First-principles data

We ran r2SCAN+rVV10 on NiSi2 (111) on a TiSi2 (111) (Fddd) substrate and found that its work of separation (WoS) is 1.80 J m-2, its shortest interatomic distance across the interface is 2.20 Å and its contact potential difference Φ(NiSi2) − Φ(TiSi2) is 0.0983 eV.
We ran r2SCAN+rVV10 with HSE06 band edges on Ag2SiS3 (001) covered by Ni3Si (100) (remark: this method failed a lab check: a barrier's change between two metals on one substrate) and found that its n-type SBH is 1.21 eV and its p-type SBH is 1.30 eV.